Calculated properties

crystal, case, method, remark, result
cubic diamond (C), substitutional palladium atom, DD-RSH-CAM, less sure for a partly filled d or f shell, (2+/+) level relative to the valence band maximum 1.20 eV; (2+/+) level's depth below the conduction band minimum 4.36 eV; (+/0) level relative to the valence band maximum 2.48 eV; (+/0) level's depth below the conduction band minimum 3.08 eV; (0/-) level relative to the valence band maximum 3.52 eV; (0/-) level's depth below the conduction band minimum 2.04 eV
N on O's site in amorphous In-Ga-Zn oxide (In:Ga:Zn = 3:2:1), mean over sites, hybrid DFT (HSE06), "a learned potential made the glass; not checked against measurements, and a related check on crystals missed", (+/-) level relative to the valence band maximum 1.55 eV